crystal & symmetry & case & theory & result \\
\hline
Cu₂CdSnS₃Se & Cm & substitutional bismuth impurity at the tin site, site fraction 1/4 & r2SCAN & lattice constant a 8.003 Å; lattice constant b 8.030 Å; lattice constant c 6.854 Å; mean distance from the doped site to its 4 nearest neighbours 2.674 Å; change in volume per atom 1.567 % \\
Zr₃Ni₈Al & Cm & substitutional scandium impurity at the zirconium site (next to 1 Al, 12 Ni and 3 Zr), site fraction 1/9 & PBEsol & density of states within about 0.4 eV of the Fermi level 0.772 states/eV per atom \\
Y2Ir3Zn & R-3m & - & HISS & density of states within about 0.4 eV of the Fermi level 0.493 states/eV per atom \\
AuBiAs & P2₁3 & neutral gold on the bismuth site, supercell of 24 atoms & r2SCAN & density of states within about 0.4 eV of the Fermi level 0.436 states/eV per atom \\
MgTi₅Ni₆ & C2/m & neutral magnesium on the titanium site (site 3 of 3), supercell of 24 atoms & HSE06 & density of states within about 0.4 eV of the Fermi level 0.526 states/eV per atom \\
UNi2 & P63/mmc & (10-10) surface, 4.2 Å film & PBEsol & surface energy 2.23 J/m2 \\
Ca₂Pt₃NiGe₄ & C222 & substitutional tin impurity at the germanium site (site 2 of 3), site fraction 1/12 & PBEsol & substitution energy 0.25 eV \\
CaMgTeSO₈ & P3m1 & - & PBEsol+D3 & volume 13.8 Å³/atom \\